Simulation summary

We ran DFT-LDA on TiNbAl6 (Cmmm, orthorhombic) and found that its N(E) within ~0.4 eV of EF is 0.339 states/eV per atom. We ran vdW-DF-C09 on LiZnSb (lithium zinc antimonide) (Pmmn, orthorhombic) (+0.5% biaxial strain in the (100) plane) and found that its N(E) within ~0.4 eV of EF is 0.092 states/eV per atom. When an atomically thin sheet of MoReSe4 is calculated with DFT-LDA, the N(E) within ~0.4 eV of EF is 0.367 states/eV per atom. When a neutral vacancy on the Ta sublattice (site 1 of 4) in Ta7NbC8 (C2/m, monoclinic) (cell size N_atoms = 32) is calculated with DFT (PBE), the N(E) within ~0.4 eV of EF is 0.306 states/eV per atom. We ran DFT (r2SCAN) on a neutral vacancy on the Si sublattice (site 1 of 6) in Sn2Si3 (Cm, monoclinic) (cell size N_atoms = 30) and found that its N(E) within ~0.4 eV of EF is 0.200 states/eV per atom. We ran DFT (PBEsol) on InGaTe2 (P2/m, monoclinic) and found that its N(E) within ~0.4 eV of EF is 0.442 states/eV per atom. We ran DFT (PBE) on Ti4CN3 (P4/mmm, tetragonal) and found that its N(E) within ~0.4 eV of EF is 0.376 states/eV per atom. When Ga substituting for Si in NbSiC2 (P63mc) (1 in 8) is calculated with DFT (PBE), the N(E) within ~0.4 eV of EF is 0.374 states/eV per atom.